{"compound": "monolayer SnSe (SnS type)", "system": "at +2% strain along the armchair axis with the other axis held, uniform polarization reversal at fixed lattice, s is the path length over all atoms", "method": "r²SCAN+rVV10", "remark": "not checked against measurements", "ΔE at s = 0.12 Å relative to the starting configuration [meV per 4-atom cell]": 15.8, "ΔE at s = 0.26 Å relative to the starting configuration [meV per 4-atom cell]": 66.1, "ΔE at s = 0.43 Å relative to the starting configuration [meV per 4-atom cell]": 97.8, "ΔE at s = 0.57 Å relative to the starting configuration [meV per 4-atom cell]": 87.6, "ΔE at s = 0.69 Å relative to the starting configuration [meV per 4-atom cell]": 80.8}
{"compound": "reaction MoH2Cp2* + H* → MoHCp2* + H2* on Si-terminated tetragonal MoSi2(112)", "method": "harmonic transition-state theory on rev-vdW-DF2", "remark": "this method missed its lab check on barriers", "common logarithm of the rate constant of the forward reaction in s⁻¹ per site, at 200 °C and unit coverages": 3.1, "common logarithm of the rate constant of the forward reaction in s⁻¹ per site, at 300 °C and unit coverages": 4.8, "common logarithm of the rate constant of the forward reaction in s⁻¹ per site, at 400 °C and unit coverages": 5.9, "300 °C reverse rate constant per site at unit coverages, log10(k/s⁻¹)": 1.7}
{"compound": "gas-phase ion-pair formation e⁻ + Si(OH)(OEt)3 → Si(OH)(OEt)2⁺ + OEt⁻ + e⁻", "method": "PBE0-D3(BJ)//ωB97X-D3(BJ)", "remark": "not checked against measurements", "thermodynamic energy threshold E_thr at 0 K [eV]": 9.67}
{"compound": "gas-phase reaction Ga(OEt)3 + H2S → Ga(OEt)2(SH) + EtOH", "method": "CCSD(T)//PBE0-D3(BJ)", "remark": "not checked against measurements", "reaction enthalpy at 298 K [kJ mol⁻¹]": -29.8}